DFT results

Q: What does r²SCAN give for the Se_S–Se_S complex in 2H-MoS2 (P6_3/mmc) (2H polytype, at the measured lattice, charge 0, atom: Se with 3 Mo at 2.51 Å and 6 S at 3.19 Å, part of the defect)?
A: The ground-state Bader charge of Se is -0.42 e.